DFT results

Formula & System & Functional & Remark & Infrared intensity I$_⊥$ (per cell, field perpendicular to the surface plane) [km/mol] \\
\hline
amorphous InGaZnO$_4$ surface carrying 6.9 × 10¹⁴ OH/cm² & band of the wag of SiH2 bonded to two O (mixed with the antisymmetric Si-O stretch of O bonded to Ga and Si; one mode per cell) at the reacting site after the step O-H* + O-SiH2(NHtBu)* → (O)2SiH2* + tBuNH2 (earlier: SiH2(NHtBu)2 binds at O-H and loses NHtBu as tBuNH2), 1.2 nm² per periodic cell & r2SCAN+rVV10 & not checked against measurements; one small patch, and a learned potential made the glass; the product may have lower forms & 0.5 \\
bare Ge(100), with buckled dimers (p(2×2)) & band of the torsion of CH3 bonded to N (mixed with the skeletal bend at Hf bonded to two Ge and three N; 4 modes per cell) at the reacting site after the step Hf(NMe2)4 → Hf(NMe2)3* + NMe2*, 1.3 nm² cell & rev-vdW-DF2 & not checked against measurements; the product may have lower forms & 2.5 \\
hydroxylated α-cristobalite SiO$_2$(101) (single silanols, 4.9 OH/nm²) & band of the O-H stretch of OH bonded to Si (one mode per cell) at the reacting site before the step O-Hf(C5H5)(OH)2* + H2O → O-Hf(OH)3* + CpH (earlier: HfCp(NMe2)3 binds at O-H and loses NMe2 as HNMe2, then H2O replaces the grafted group's NMe2 with OH, releasing HNMe2 (twice)), 1.6 nm² per periodic cell & DFT-PBEsol & not checked against measurements & 3.0 \\
aminated monoclinic HfO$_2$(001) with surface densities of 3.8 bridging NH$_2$/nm² and 3.8 bridging OH/nm² & band of the wag of NH2 bonded to two Hf (mixed with the twist of NH2 bonded to two Hf; 2 modes per cell) at the reacting site before the step N-H* + MoO2Cl2 → N-MoO2Cl* + HCl, 1.1 nm² per periodic cell & rev-vdW-DF2 & not checked against measurements & 2.0 \\
(0001)-oriented β-Si$_3$N$_4$ with 6.0 NH$_2$ and 6.0 NH surface species per nm² & band of the rock of NH2 bonded to two Si (one mode per cell) at the reacting site after the step N-MoF5* + NH3 → N-MoF4(NH2)* + HF (earlier: MoF6 binds at N-H and loses F as HF; one surface proton had also moved), 1.5 nm² per periodic cell & r2SCAN+rVV10 & not checked against measurements; the product may have lower forms; less sure, as it couples to atoms that were held & 11 \\
hydroxylated α-Al$_2$O$_3$(0001) with a bridging OH density of 15.3 nm⁻² & band of the bend of OH bonded to two Al and Hf (mixed with the bend of OH bonded to two Al; the lower in wavenumber of 2 such; 2 modes per cell) at the reacting site before the step O-H* + (O)2HfCl2* → (O)3HfCl* + HCl (earlier: HfCl4 binds at O-H and loses Cl as HCl, then the grafted group loses Cl as HCl to another O-H), 1.4 nm² per periodic cell & rev-vdW-DF2 & not checked against measurements & 0.0 \\
4H-SiC(0001):OH (1 OH per top Si) & band of the bend of OH bonded to Si (3 modes per cell) at the reacting site before the step O-H* + SiMe3(NMe2) → O-SiMe3* + HNMe2, 1.0 nm² per periodic cell & r2SCAN+rVV10 & not checked against measurements; an idealized termination & 95 \\
otherwise hydrogen-saturated 2×1 silicon (001) surface & band of the antisymmetric Si-H stretch of SiH3 bonded to Si (2 modes per cell) at the reacting site after the step SiH3Cl(g) → SiH3* + Cl* (at the two atoms of one dimer (bare Si and bare Si)), 2.4 nm² per periodic cell & r2SCAN+rVV10 & not checked against measurements; the product may have lower forms & 9.6 \\
adsorbate-free Ru(0001) & band of the skeletal bend at C bonded to O and W (mixed with the skeletal bend at W bonded to five C and four Ru; the higher in wavenumber of 2 such; 5 modes per cell) at the reacting site before the step W(CO)5* → W(CO)4* + CO* (earlier: W(CO)6 dissociates at its bond to CO), 1.0 nm² per periodic cell & rev-vdW-DF2 & not checked against measurements & 22 \\
adsorbate-free Ir(111) & band of the antisymmetric N-C stretch of CH3 bonded to N (mixed with the rock of CH3 bonded to N; the lower in wavenumber of 2 such; 3 modes per cell) at the reacting site after the step Hf(NMe2)4 → Hf(NMe2)3* + NMe2*, 1.0 nm² per periodic cell & r2SCAN+rVV10 & not checked against measurements; the product may have lower forms & 0.2 \\
GaN(10$\bar{1}$0) with 1 ML NH$_2$ atop surface Ga and 1 ML H atop surface N (one per site) & band of the N-H stretch of weakly hydrogen-bonded NH bonded to three Ga (one mode per cell) at the reacting site before the step N-H* + SiMe3(NMe2) → N-SiMe3* + HNMe2, 1.0 nm² per periodic cell & rev-vdW-DF2 & not checked against measurements & 9.8 \\
adsorbate-free Mo(110) & band of the symmetric Mo-N stretch of N bonded to two C and two Mo (mixed with the motion of the slab's own bonds; one mode per cell) at the reacting site after the step SiMe3(NMe2) → SiMe3* + NMe2*, 1.1 nm² per periodic cell & rev-vdW-DF2 & not checked against measurements; the product may have lower forms & 0.8 \\
GaAs(110) with 1 ML OH atop surface Ga and 1 ML H atop surface As (one per site) & band of the rock of CH3 bonded to Si (the 3rd highest in wavenumber of 3 such; one mode per cell) at the reacting site after the step O-H* + SiMe3(NMe2) → O-SiMe3* + HNMe2, 1.4 nm² per periodic cell & DFT-PBEsol & not checked against measurements; the product may have lower forms & 0.1 \\